Calculated properties

Task: estimate the PBEsol result for monoclinic HfGeZrTiO$_{8}$ (Pm).
Answer: calculated widest gap near the Fermi level 1.899 eV and calculated gap between filled and empty levels 1.899 eV

Task: estimate the rev-vdW-DF2 result for the point defect Bi$_{\mathrm{W}}$ (site 3 of 3) in orthorhombic TaW$_{3}$S$_{8}$ (Pmm2) (1 out of 6).
Answer: substitution energy 5.59 eV

Task: estimate the PW91 result for a L1₁-ordered PtCu(10-10) slab (6.3 Å thick).
Answer: work function 5.20 eV

Q: What does PBEsol give for the point defect v$_{\mathrm{O}}$ (q = 0) (site 4 of 4) in orthorhombic Mg$_{5}$ZnO$_{6}$ (Cmmm) (supercell size: 24 atoms, reference: pure elements)?
A: The defect formation energy is 5.66 eV.